{"formula": "IrAgSi2", "sg": "Pmn21, orthorhombic", "case": "neutral Si self-interstitial (Si_i), 32-atom simulation cell, with respect to the elemental phases", "xc": "LDA", "remark": "doubtful: it includes the strain energy of another functional's geometry", "formation energy E_f [eV]": 1.11}
{"formula": "hexagonal Ta5Si3", "sg": "P63/mcm", "case": "neutral Si-on-Ta antisite (8-fold site), 32-atom cell, Ta-rich", "xc": "PBE", "formation energy E_f [eV]": 2.90}
{"formula": "GeSi4", "sg": "R3m, rhombohedral", "case": "neutral vacant Ge site (Va_Ge) (site 2 of 2), 30-atom cell, Si-rich growth conditions", "xc": "LDA", "remark": "doubtful: it includes the strain energy of another functional's geometry", "formation energy E_f [eV]": 3.98}
{"formula": "ScInN2", "sg": "P-6m2", "case": "neutral N interstitial, 32-atom cell, from the pure elements", "xc": "PBEsol", "formation energy E_f [eV]": 2.38}
{"formula": "Al5B2P7", "sg": "Cm, monoclinic", "case": "neutral vacant Al site (Va_Al) (site 1 of 3), 28-atom simulation cell, with respect to the elemental phases", "xc": "PET-OMat-S (machine-learned potential)", "formation energy E_f [eV]": 3.41}
{"formula": "WMoCuAl5", "sg": "P4/mmm, tetragonal", "case": "neutral Cu on the Al site (Cu_Al) (next to 8 Al and 4 W), 32-atom simulation cell, with respect to the elemental phases", "xc": "PBE", "formation energy E_f [eV]": 0.76}
{"formula": "Ge2BiSb3Te8", "sg": "P1, triclinic", "case": "neutral vacant Te site (Va_Te) (site 1 of 8), 28-atom simulation cell, with respect to the elemental phases", "xc": "PBEsol", "formation energy E_f [eV]": 0.67}
{"formula": "Cu5Zn8", "sg": "I-43m", "case": "neutral Cu-on-Zn antisite (11-fold site), 26-atom cell, Zn-rich", "xc": "MACE-MPA-0 (machine-learned potential)", "formation energy E_f [eV]": 0.29}
{"formula": "Ge5Si7", "sg": "Cm, monoclinic", "case": "neutral vacant Ge site (Va_Ge) (site 2 of 5), 36-atom cell, Ge-rich growth conditions", "xc": "LDA", "remark": "doubtful: it includes the strain energy of another functional's geometry", "formation energy E_f [eV]": 3.99}
{"formula": "LuSH", "sg": "P4/nmm, tetragonal", "case": "neutral vacant S site (Va_S), 24-atom simulation cell, with respect to the elemental phases", "xc": "r2SCAN+D3(BJ)", "formation energy E_f [eV]": 4.47}
{"formula": "TiVO4", "sg": "Cmmm, orthorhombic", "case": "neutral vacant O site (Va_O) (next to 2 Ti and 1 V), 24-atom simulation cell, with respect to the elemental phases", "xc": "PBEsol", "formation energy E_f [eV]": 4.29}
{"formula": "Hf2Ti2P3", "sg": "R3, rhombohedral", "case": "neutral vacant Hf site (Va_Hf) (next to 6 P and 3 Ti), 28-atom simulation cell, with respect to the elemental phases", "xc": "PET-OMat-S (machine-learned potential)", "formation energy E_f [eV]": 1.90}
{"formula": "LiZnN", "sg": "F-43m", "case": "neutral N vacancy, 48-atom cell, from the pure elements", "xc": "PBE", "formation energy E_f [eV]": 2.51}
{"formula": "WGeSi", "sg": "I4mm", "case": "neutral Ge vacancy, 27-atom cell, from the pure elements", "xc": "vdW-DF2", "remark": "doubtful: it includes the strain energy of another functional's geometry", "formation energy E_f [eV]": 0.03}
{"formula": "WMoSe2Te2", "sg": "P3m1, trigonal", "case": "neutral vacant W site (Va_W), 24-atom simulation cell, with respect to the elemental phases", "xc": "SevenNet-0+D3(BJ) (machine-learned potential)", "formation energy E_f [eV]": 1.52}
{"formula": "Fe3Co2Al", "sg": "P4/mmm", "case": "neutral C interstitial, 24-atom cell, from the pure elements", "xc": "revPBE", "remark": "doubtful: it includes the strain energy of another functional's geometry", "formation energy E_f [eV]": 1.64}
{"formula": "Al5P2As3", "sg": "Cm, monoclinic", "case": "neutral vacant As site (Va_As) (site 1 of 3), 30-atom simulation cell, with respect to the elemental phases", "xc": "PBE", "remark": "doubtful: it includes the strain energy of another functional's geometry", "formation energy E_f [eV]": 3.76}
{"formula": "Ga2AlPAs2", "sg": "I-4m2, tetragonal", "case": "neutral Al on the P site (Al_P), +2% biaxial strain in the (001) plane of the ordered structure, 30-atom supercell, referenced to the pure elements", "xc": "PBE", "formation energy E_f [eV]": 2.39}
{"formula": "Zr6Co4GeSi5", "sg": "Cm, monoclinic", "case": "neutral Si self-interstitial (Si_i), 48-atom simulation cell, with respect to the elemental phases", "xc": "r2SCAN", "formation energy E_f [eV]": 1.30}
{"formula": "HfB2", "sg": "P-3m1, trigonal", "case": "neutral vacant Hf site (Va_Hf), 54-atom cell, B-rich growth conditions", "xc": "r2SCAN", "formation energy E_f [eV]": 2.02}
{"formula": "AgO", "sg": "P42/mmc, tetragonal", "case": "neutral H at an interstitial site (H_i), 32-atom cell, O-rich growth conditions", "xc": "PBE+D4", "remark": "doubtful: it includes the strain energy of another functional's geometry", "formation energy E_f [eV]": 1.72}
{"formula": "Zn3SiGe2N6", "sg": "C2/m, monoclinic", "case": "neutral vacant Zn site (Va_Zn) (site 2 of 2), 36-atom simulation cell, with respect to the elemental phases", "xc": "PBEsol", "remark": "doubtful", "formation energy E_f [eV]": 2.05}
{"formula": "Au4Al5Ga3", "sg": "P-43m", "case": "neutral Ga-on-Au antisite, 24-atom cell, from the pure elements", "xc": "PBE+D3(BJ)", "remark": "doubtful: it includes the strain energy of another functional's geometry", "formation energy E_f [eV]": 1.21}
{"formula": "HfZrN2", "sg": "Pm", "case": "neutral Hf vacancy (site 3 of 3), 24-atom cell, from the pure elements", "xc": "PBEsol", "formation energy E_f [eV]": 3.03}
{"formula": "Mg6SbAs3", "sg": "Cm, monoclinic", "case": "neutral vacant Mg site (Va_Mg) (site 1 of 6), 30-atom simulation cell, with respect to the elemental phases", "xc": "MACE-MPA-0 (machine-learned potential)", "formation energy E_f [eV]": 1.51}
{"formula": "Hf3ZrO8", "sg": "P-4m2, tetragonal", "case": "neutral vacant O site (Va_O) (site 3 of 4), 48-atom simulation cell, with respect to the elemental phases", "xc": "MACE-MPA-0 (machine-learned potential)", "formation energy E_f [eV]": 4.62}
{"formula": "InAlAsSb", "sg": "Pmm2, orthorhombic", "case": "neutral As on the In site (As_In), 32-atom simulation cell, with respect to the elemental phases", "xc": "revPBE", "remark": "doubtful: it includes the strain energy of another functional's geometry", "formation energy E_f [eV]": 1.22}
{"formula": "Hf2SnSiO8", "sg": "I-4m2, tetragonal", "case": "neutral Sn on the Hf site (Sn_Hf) (8-fold site), 24-atom simulation cell, with respect to the elemental phases", "xc": "PET-OMat-S (machine-learned potential)", "formation energy E_f [eV]": 6.65}
{"formula": "SiC", "sg": "R3m, rhombohedral", "case": "neutral Si on the C site (Si_C), +2% biaxial (111) strain, 54-atom supercell, C-rich conditions", "xc": "PBEsol", "remark": "doubtful", "formation energy E_f [eV]": 3.85}
{"formula": "Ge2Si5", "sg": "P1, triclinic", "case": "neutral vacant Si site (Va_Si) (site 4 of 10), 28-atom cell, Ge-rich growth conditions", "xc": "PBE", "remark": "doubtful: it includes the strain energy of another functional's geometry", "formation energy E_f [eV]": 2.60}
{"formula": "YScGaN3", "sg": "P3m1, trigonal", "case": "neutral vacant N site (Va_N) (next to 3 Ga and 3 Y), in-plane strain: -3% biaxial, plane: (0001), cell size: 24 atoms, μ_i = μ_i(pure element)", "xc": "PBE", "formation energy E_f [eV]": 2.18}
{"formula": "CuAl2SiN4", "sg": "P-6m2, hexagonal", "case": "neutral Al on the Si site (Al_Si), 32-atom simulation cell, with respect to the elemental phases", "xc": "PET-MAD-S 1.6 (machine-learned potential)", "formation energy E_f [eV]": -0.34}